{"compound": "FeRu3Al12", "space_group": "Amm2", "system": "-0.75% biaxial strain in the (001) plane", "method": "DFT (PBEsol)", "ΔE vs. the undeformed cell [meV atom⁻¹]": 1.462, "average in-plane normal stress (+ tensile, − compressive) [GPa]": -1.803}
{"compound": "Mn2O3 (dimanganese trioxide)", "space_group": "#148", "system": "-2% biaxial strain in the (0001) plane", "method": "hybrid DFT (HSE06)", "net magnetization [μB/atom]": 1.60}
{"compound": "SnHgCu2STe3", "space_group": "#8", "system": "+2% uniaxial strain along [010]", "method": "DFT (r2SCAN)", "volume [Å³ per atom]": 28.1}
{"compound": "Au2Ir3", "space_group": "#166", "method": "DFT (r2SCAN)", "electronic DOS in a window of about ±0.2 eV centered on the Fermi energy [states/eV per atom]": 0.978}